Q: What does LDA + Kubo-Greenwood on PBEsol geometries give for a random distribution of In on the Cu sublattice of Cu [Fm-3m, cubic] (c = 5.8/100 per lattice site, no phonons, direction-averaged)?
A: The residual (zero-temperature) resistivity is 3.7 μΩ·cm and the specific residual resistivity of the defects ρ<sub>0</sub>/c is 0.64 μΩ cm per % of sites.

Task: estimate the LDA + Kubo-Greenwood on PBEsol geometries result for a random distribution of Ar on the Ir sublattice of Ir [Fm-3m, cubic] (c = 5.8/100 per lattice site, no phonons, direction-averaged).
Answer: residual (zero-temperature) resistivity 29.0 μΩ·cm and specific residual resistivity of the defects ρ<sub>0</sub>/c 5.0 μΩ cm per % of sites

Task: estimate the LDA + Kubo-Greenwood on PBEsol geometries result for randomly placed Ag atoms on Al sites in CuAl2 [I4/mcm] (11.9 per 100 lattice sites, or 18% of the Al sites, atoms at rest, averaged over directions).
Answer: residual (zero-temperature) resistivity 27.8 μΩ·cm and specific residual resistivity of the defects ρ<sub>0</sub>/c 2.3 μΩ cm per % of sites

Task: estimate the r²SCAN + Kubo-Greenwood on PBEsol geometries result for a-Ta<sub>54</sub>Si<sub>36</sub>N<sub>10</sub> (melt-quenched, frozen ions) (remark: this method missed its lab check on glasses; quenched so fast that a real film may be bonded otherwise; a learned potential made the glass).
Answer: ρ(T → 0) 185 μΩ·cm